DFT results

Formula; System; Method; Remark; Result
parallel GaS bilayer along the AbbA BccB → AbbA CaaC sliding path; stacking order: bottom → top, anions: uppercase; DFT-LDA; not checked against measurements; "line energy of a shear domain wall in the Frenkel-Kontorova model 0.717 eV/nm; line energy of a tensile domain wall in the Frenkel-Kontorova model 1.162 eV/nm; domain wall width w_tensile (FK model) 7.04 nm"
gaseous IrCl(CO); name: carbonylchloroiridium; ωB97M-V//ωB97X-D3(BJ); -; "ΔE for cation relaxation from the neutral equilibrium structure -0.79 eV; negative-ion energy change on relaxing from the neutral's geometry -0.13 eV"